HSE06 + Boltzmann transport with a constant mean free path predicts that lutetium monosilicide (LuSi) [Cmcm, orthorhombic] (r2SCAN-relaxed structure, c < a < b) (remark: the same calculation in r2SCAN missed its lab check; so anisotropic that a polycrystal's value can lie far from the mean) has a nH(295 K) from the magnitude of the mean Hall coefficient of 12.9 ×10²² cm⁻³ and a Hall mobility per nanometre of carrier mean free path (T = 295 K) of 0.301 cm2/V·s.

PBE0-D3(BJ)//ωB97X-D3(BJ) gives the gas-phase dissociative electron attachment e⁻ + V(O)Me → VMe + O⁻ (remark: not checked against measurements) a thermochemical threshold at 0 K of 4.78 eV.

HSE06 ΔSCF on r2SCAN+rVV10 geometries predicts that a C atom (in C5H9O2; bonded to 3 H and C; one of 3 alike) of reacted tBuCOOH (split into C5H9O2 (on Hf) and H (on O)) on amorphous HfO2 surface at a coverage of 6.7 OH per nm² (θ = 0.84 nm⁻²) (remark: not checked against measurements; one small patch, and a learned potential made the glass; other products may be lower) has a core-level C 1s binding-energy shift (relative to C bonded to 3 H and C in gaseous tBuCOOH) of -0.73 eV.

DLPNO-CCSD(T)/CBS//B3LYP-D4 plus ωB97M-V/SMD solvation predicts that the aqueous-phase reaction between Si(OH)2(OSiH3)(CH2NH2) and H2O forming Si(OH)3(CH2NH2) and SiH3(OH) (1 molar in pure water, molecules treated as undissociated, explicit solvent omitted) (remark: checked against only a few measurements) has a G(products) − G(reactants) at 25 °C of -8.9 kJ mol⁻¹.